Compound	Symmetry	Functional	Result
Mg2Ta2W3N8	Cmcm	r2SCAN meta-GGA	computed band gap E_g 0.23 eV
MnTi7O16	P-1	r2SCAN meta-GGA	mass per unit volume 4.44 g/cm^3; formation energy with respect to competing phases 18 meV per atom; energy of cohesion 6.54 eV/atom
InGeAsO₆	#102	r2SCAN+rVV10	shear modulus μ 99 GPa; Young's modulus 259 GPa
Cd₄Ta₃SbO₁₄	#166	HSE06 hybrid DFT	computed band gap E_g 3.60 eV